Calculated properties

Within TASK, an O vacancy with added NH near the interface of amorphous SiO2 on amorphous InGaZnO4 (model 2) (1.3 Å into the amorphous InGaZnO4 from interface 2) (remark: one site in one model; the glass itself may hold the carrier; includes a wider rearrangement of the stack; an unsure charge correction; its depth differs with its charge; the same calculation in HSE06 missed its lab check) is found to have a (+3/+2) charge transition level above the VBM of amorphous InGaZnO4 of 0.43 eV.